First-principles data

HSE06 predicts that a Ge atom (bonded to 2 Si at 2.35 Å, 1 P at 2.35 Å and 1 Ge at 2.45 Å; bonded to the added P; 1.8 Å into the Si0.75Ge0.25 from the Si0.75Ge0.25/SiO2 interface at the channel's lower face) at a Si dangling bond (backed by two Ge and one Si) with P in place of the Si (charge 0; 0.5 Å into the Si0.75Ge0.25 from the Si0.75Ge0.25/SiO2 interface at the channel's lower face) in a stack of HfO2/SiO2 on Si0.75Ge0.25(001) strained to Si (remark: one small model of the interface; the alloy is an ordered stand-in) has an intrinsic-atomic-orbital (IAO) charge of Ge (ground state) of -0.05 e.